First-principles data

gas-phase dissociation SbH(tBu)2 → SbH(tBu) + tBu; CCSD(T)//ωB97X-D3(BJ) (remark: not checked against measurements); bond dissociation energy at 0 K: 2.08 eV
gas-phase dissociation IrMe(CO)3 → Ir(CO)3 + CH3; CCSD(T)//ωB97X-D3(BJ) (remark: not checked against measurements); bond dissociation energy at 0 K: 2.86 eV
the gas-phase dissociation GeH3(NHtBu) → GeH2(NHtBu) + H; CCSD(T)//ωB97X-D3(BJ) (remark: not checked against measurements); bond dissociation energy at 0 K: 3.44 eV
gas-phase dissociation SbCl3(NHMe2) → SbCl3 + HNMe2; r2SCAN-D4//ωB97X-D3(BJ) (remark: not checked against measurements); bond dissociation energy at 0 K: 0.63 eV